crystal  space group  theory  result
TiTa5Mo6  Immm  r2SCAN meta-GGA  L* 76; CIE 1976 a* coordinate 2; color parameter b* 0.00; chroma C* 2
Y₂ScPdGa₃Ge₂  Amm2  r2SCAN meta-GGA  PDOS(E_F) of yttrium 4d orbitals per eV per atom of Y 0.58; PDOS(E_F) of scandium 3d orbitals per eV per atom of Sc 0.71; PDOS(E_F) of palladium 4d orbitals per eV per atom of Pd 0.28; PDOS(E_F) of gallium 4s orbitals per eV per atom of Ga 0.078; PDOS(E_F) of gallium 4p orbitals per eV per atom of Ga 0.25; PDOS(E_F) of germanium 4s orbitals per eV per atom of Ge 0.044